Simulation summary

The reaction [C2H3O2]* + Hf(OiPr)4 → OiPr* + [C2H3O2]Hf(OiPr)3 (Hf(OiPr)4 = tetraisopropoxohafnium) at a full inhibitor layer of acetic acid (bound by AcOH + OH* → C2H3O2* + H2O; 3.4 per nm²) on amorphous SiO2 with 4.1 OH per nm² (1.45 nm² cell) was studied in rev-vdW-DF2//r²SCAN+rVV10 (remark: not checked against measurements; an unconfirmed saddle; one patch of a glass that a learned potential made; the slab has a lower form), where its ΔE‡ relative to the separated reactants equals -0.54 eV and its energy barrier with respect to the adsorbed state equals 0.79 eV. Within HSE, substitutional W on the Cu site (W(Cu)) in cuprite (Cu2O) (remark: a charge may not be stable) is found to have a highest stable charge state of 2 e.